Calculated properties

r2SCAN predicts that rhombohedral SrBaK₂I₆ in R3, No. 146 ((0001) plane strained biaxially by -1%) (remark: without LO-TO splitting) has a highest zone-center phonon frequency of 120 cm-1. PBEsol gives orthorhombic AlGa₂InAs₄ in Pmm2, No. 25 ((100) plane strained biaxially by +0.8%) an energy relative to the unstrained cell of 1.312 meV/atom and a mean in-plane stress, positive in tension of 1.087 GPa. AM05 predicts that rhombohedral Mo₃V₃Ge₂ in R32, No. 155 has a formation energy of -0.4 eV/atom. rVV10 gives triclinic CuC₂NH₂Br in P-1, No. 2 a lowest optical phonon at the zone centre (negative if imaginary) of 35.52 cm⁻¹. MACE-MPA-0 (machine-learned potential) gives orthorhombic Sn₂AuNi₅ in Amm2, No. 38 a bulk modulus of 148 GPa. LDA gives rhombohedral Al₄Pt in R-3m, No. 166 a calculated band gap of 0.0 eV. PET-MAD-S 1.6 (machine-learned potential) gives In2Ga3BSb6 in Pmm2 a volume of 29 Å³/atom. PET-OMat-S+D3(BJ) (machine-learned potential) gives tetragonal In₂Ni₄Ti₄SbP in I-4, No. 82 a bulk modulus of 136 GPa. HSEsol+SOC predicts that hexagonal SrHOBr in P6₃mc, No. 186 has a volume of 19 Å³/atom. r2SCAN+SOC gives monoclinic TaMg₂N₃ in C2/m, No. 12 (remark: doubtful: it includes the strain energy of another functional's geometry) an energy relative to the C2/c structure of -1.32 meV/atom. PBEsol gives tetragonal Bi₃Mg₄Rb in P4/mmm, No. 123 a hole mass (harmonic mean over directions) of 0.372 m_e, a shear modulus (Hill average) of 10.53 GPa, a Young's modulus (Hill average) of 27.24 GPa, an elastic constant C11 of 55.36 GPa and an elastic constant C12 of 8.66 GPa. vdW-DF2 gives Ba2Sr2P2O in I4/mmm a volume of 31 Å³/atom. HSE06 gives monoclinic BiInLi₂Te₄ in P2/m, No. 10 (remark: doubtful: the gap is so narrow that the bands may be inverted) a mean electron effective mass of 0.32 m_e. r2SCAN predicts that monoclinic CdCu₂GeSeSTe₂ in Cm, No. 8 has a volume of 25 Å³/atom. PBEsol gives ZrTiSnS6 in P3m1 a calculated band gap of 0.4 eV. LDA predicts that cubic SnPdSc in F-43m, No. 216 (remark: without LO-TO splitting) has a highest zone-center phonon frequency of 216 cm-1. HISS+SOC predicts that tetragonal CuTaTi in P4/nmm, No. 129 has a calculated band gap of 0.0 eV. WC predicts that orthorhombic ordered Hf₀.₂Zr₀.₈ in Immm, No. 71 ((010) plane strained biaxially by -1%) has a calculated band gap of 0.0 eV. HSE06 gives rhombohedral Al₂Bi₂BaO₇ in R32, No. 155 ((0001) plane strained biaxially by -0.75%) a lowest optical phonon at the zone centre (negative if imaginary) of 36.66 cm⁻¹. PET-OMAD-S (machine-learned potential) predicts that rhombohedral V₂TaC₂ in R-3m, No. 166 has a lowest optical phonon at the zone centre (negative if imaginary) of 151.2 cm⁻¹. PET-OMat-S (machine-learned potential) predicts that orthorhombic RhIr₂ScB₂ in Cmmm, No. 65 has a volume of 13 Å³/atom. HSE06 gives orthorhombic SnPd₄Y₂Si₃ in Amm2, No. 38 (with the lattice vectors of Y₂Mn₄SnSi₃) a density of states within about 0.2 eV of the Fermi level of 0.507 states/eV per atom. HSE12 gives orthorhombic Ga₆CdZn₂W₃ in Fmmm, No. 69 a volume of 15 Å³/atom. r2SCAN predicts that trigonal MoTiSi₂C₄ in P3m1, No. 156 has a formation energy of 0.0 eV/atom.